Calculated properties

With DFT (r2SCAN), we obtain for an O atom (bonded to 1 In and 3 Zn at 1.90 to 2.20 Å) in amorphous multicomponent oxide with In, Ga and Zn cations in a mole ratio of 2:1:3 (defect-free, melt-quenched sample 2) (remark: such values missed their lab check; a learned potential made the glass) an oxygen-17 quadrupolar coupling C_Q of -2.63 MHz and a quadrupolar asymmetry parameter η_Q of 0.82. Calculations on Ge-site C at the (111) ISF in germanium (Fd-3m) (charge state 0) with HSE06 on r2SCAN geometries (VASP) (remark: not checked against measurements) yield a segregation energy at the site closest to the fault plane (negative = bound) of 0.027 eV and an E_seg at the most stable site near the fault, negative for binding of -0.008 eV. Calculations on a Ga atom (bonded to 5 O at 1.91 to 1.99 Å) in amorphous Ga-Zn oxide (Ga:Zn = 2:1) (defect-free, quenched sample 2) with r2SCAN with semicore states (remark: such values missed their lab check; a learned potential made the glass; the sign means little, as η is near 1) yield a C_Q(⁷¹Ga) of -10.8 MHz. Calculations on SiCl4-adsorbed fluorinated α-Al2O3(0001) slab with 5.1 terminal and 5.1 bridging F per nm² (coverage 0.73 × 10¹⁴ cm⁻², molecular state) with r2SCAN+rVV10 yield a shortest non-bonded adsorbate Cl to surface Al distance of 3.40 Å and a largest Si-Cl bond length change upon adsorption of 0.022 Å. Calculations on a C atom (in C3H9Si; bonded to 3 H and Si; one of 3 alike) of reacted SiMe3Cl (split into C3H9Si (on Si) and Cl (on Si)) on clean (010)-oriented NiSi surface (Pnma convention, b shorter than a and c) (adsorbed at an areal density of 0.89/nm²) with RPBE ΔSCF on r2SCAN+rVV10 geometries (remark: not checked against measurements; the thin slab distorts; the surface is metastable, as it has a lower form; other products may be lower) yield a ΔBE(C 1s) vs. C bonded to 3 H and Si in Me3SiCl(g) after adding Φ of the adsorbate-free surface of -1.91 eV. Calculations on gaseous Mo(CO)3 (name: tricarbonylmolybdenum) with ωB97M-V//ωB97X-D3(BJ) yield a Mo(4d) character of the hole left by vertical ionisation of 70 %, an O(2p) character of the hole left by vertical ionisation of 18 %, a C(2p) character of the hole left by vertical ionisation of 9 % and a root-mean-square radius of the orbital emptied on vertical ionisation of 1.7 Å. With r2SCAN+rVV10, we obtain for acetic acid adsorbed on bare monoclinic ZrO2(-111) (coverage 0.75 × 10¹⁴ cm⁻², molecular state) (remark: at best metastable, as a reacted form is lower in r2SCAN+rVV10) a min. d(O–Zr), adsorbate O to surface Zr of 2.09 Å, a min. d(C–O), adsorbate C to surface O of 1.43 Å, a largest C-O bond length change upon adsorption of 0.139 Å, a largest change in C-C bond length on adsorption of 0.010 Å and a largest C-H bond length change upon adsorption of 0.009 Å. With ωB97M-V//ωB97X-D3(BJ), we obtain for the reaction TaCl3(NH2)⁺(g) → TaCl3(g) + NH2⁺(g) (remark: not checked against measurements; a ground state's spin is unsure; spin-contaminated) a fragmentation energy at 0 K of 8.32 eV. Calculations on the reaction O-H* + Mo(NMe2)4 → O-Mo(NMe2)3* + HNMe2 (Mo(NMe2)4 = tetrakis(dimethylamido)molybdenum) on TiN(111), with a full layer of O in the places of the next N, and H on one O in three (0.93 nm² cell, gas at 10 Pa) with transition-state theory on r2SCAN+rVV10 (remark: this method missed its lab check on sticking probabilities; a lower, reacted state exists; from a constrained structure, not a true saddle; with estimated vibrations) yield an activation energy of the reaction from the adsorbed state, from the local Arrhenius slope at 250 °C of 0.13 eV, a log10 of the pre-exponential factor for the reaction from the adsorbed state in s⁻¹ at 250 °C of 9.9, a log10 of the forward rate constant from the adsorbed state (s⁻¹) at 250 °C of 8.6 and a log10 of the reaction probability at 250 °C of 0.0. With RPBE//r2SCAN+rVV10, we obtain for the reaction Sb(CH3)3(g) → Sb(CH3)2* + CH3* (dissociative adsorption) at two bonded surface atoms (bare Si and bare Si) on H-covered Si(110) surface, apart from the reacting sites (surface supercell of 1.25 nm²) (remark: not checked against measurements) a ΔE_ads before reaction (negative if bound) of -0.32 eV and a reaction energy ΔE, separated reactants → product of -1.46 eV. With hybrid DFT (HSE06), we obtain for the point defect P_Al in wurtzite aluminum nitride (charge +1, spin 1/2, about Cs symmetry, nucleus: Al with 4 N at 1.87 to 1.98 Å, 2.86 Å from the atom with the most spin, mean of 2 alike) (remark: this charge is never the stable one) a ²⁷Al C_Q of 4.98 MHz, an electric field gradient asymmetry parameter of 0.60, an integrated spin magnetization in the atom's Voronoi volume of 0.049 electrons, a l = 0 projected spin population in the atom's PAW sphere of -0.001 electrons, a spin-up minus spin-down p occupation in the atom's PAW sphere of 0.003 electrons and an integrated d spin density inside the atomic PAW sphere of 0.006 electrons. Calculations on a (131) slab of scandium monosilicide (Cmcm) (outer planes as cut: Si2/Sc/Sc/Si2 at depths of 0.0/0.4/1.7/2.1 Å, axes: 4.0 × 9.9 × 3.7 Å) with RPBE//rev-vdW-DF2 (remark: not checked against measurements) yield a WF of 4.3 eV.